DFT results

DFT-r2SCAN predicts that SnRhMn (P6₃/mmc, No. 194) has a shortest Rh–Sn distance of 2.61 Å and a shortest Mn–Mn distance of 2.81 Å.
DFT-r2SCAN gives LaAgZnAl2 (I-4m2) a ⟨V_Bader⟩(La) of 23.6 Å^3, a ⟨V_Bader⟩(Ag) of 26.2 Å^3, a ⟨V_Bader⟩(Zn) of 21.4 Å^3 and a ⟨V_Bader⟩(Al) of 16.5 Å^3.
DFT-r2SCAN predicts that Rh₃Cr (Pm3̄m, No. 221) has an unscreened plasma energy of the conduction electrons of 6.70 eV, an energy of the lowest-lying plasmon of 9.48 eV, a localized surface plasmon resonance quality factor −ε_1/ε_2 at 633 nm of 0.90, a solar absorptance at zero transmittance of 22 %, a visible light transmittance of a 10 nm film of 15 % and an average imaginary part of the interband relative permittivity (800–2500 nm) of 78.
DFT-r2SCAN gives GaRh₂Zr₂ (Immm, No. 71) a heat of formation of -0.8 eV/atom.
r2SCAN+U+rVV10 shifted to the HSE06 gap predicts that NiF3 (C2/m) has an energy at which direct absorption first reaches 1 per micrometre of 3.13 eV, a calculated absorption edge offset above E_g of 0.07 eV, an energy at which direct absorption first reaches 10 per micrometre of 3.97 eV, a direct-transition absorption coefficient α(589 nm) of 0.00 per μm and a theoretical maximum power conversion efficiency of a 0.5 μm thick solar cell from direct absorption of 2.7 %.
DFT-r2SCAN predicts that Na3LiAg4F8 (C2/m) has a V/N of 13 Å³/atom.
DFT-r2SCAN gives AuNb₂Ti (P4/mmm, No. 123) an ε_2^inter(3 eV) of 17 and an ε_2^inter(5 eV) of 7.1.
DFT-r2SCAN gives In₂La (Fd3̄m, No. 227) an ε_2^inter(0.5 eV) of 39, an ε_2^inter(0.75 eV) of 58, an ε_2^inter(1 eV) of 61, an ε_2^inter(1.25 eV) of 44, an ε_2^inter(1.5 eV) of 24 and an ε_2^inter(2 eV) of 28.